Calculated properties

r²SCAN+U predicts that orthorhombic YCoO3 has a mean Bader basin volume (Y) of 11.6 Å³, a mean Bader basin volume (Co) of 7.2 Å³ and a mean Bader basin volume (O) of 10.8 Å³.

DFT-r2SCAN gives Ag2CO3 (space group C2/c) a mean Bader basin volume (Ag) of 18.2 Å³, a mean Bader basin volume (C) of 3.0 Å³ and a mean Bader basin volume (O) of 12.7 Å³.

r²SCAN+rVV10 gives CaGe3Cl8 (space group Cm) a mean Bader basin volume (Ca) of 13.2 Å³, a mean Bader basin volume (Ge) of 18.2 Å³ and a mean Bader basin volume (Cl) of 32.2 Å³.

r²SCAN+U gives CuIr2O6 (space group P42/mnm) a mean Bader basin volume (Cu) of 8.2 Å³, a mean Bader basin volume (Ir) of 11.4 Å³ and a mean Bader basin volume (O) of 10.4 Å³.

DFT-r2SCAN predicts that Sc3Fe2Si3 (space group Cmcm) has a mean Bader basin volume (Sc) of 11.3 Å³, a mean Bader basin volume (Fe) of 15.7 Å³ and a mean Bader basin volume (Si) of 20.9 Å³.

DFT-r2SCAN predicts that HfAu5 (space group C2/m) has a mean Bader basin volume (Hf) of 12.6 Å³ and a mean Bader basin volume (Au) of 19.1 Å³.

DFT-r2SCAN predicts that NpOSe (space group P4/nmm) has a mean Bader basin volume (Np) of 17.1 Å³, a mean Bader basin volume (O) of 10.8 Å³ and a mean Bader basin volume (Se) of 25.3 Å³.

DFT-r2SCAN gives YCu2Zn2 (space group I4/mmm) a mean Bader basin volume (Y) of 15.8 Å³, a mean Bader basin volume (Cu) of 17.6 Å³ and a mean Bader basin volume (Zn) of 16.0 Å³.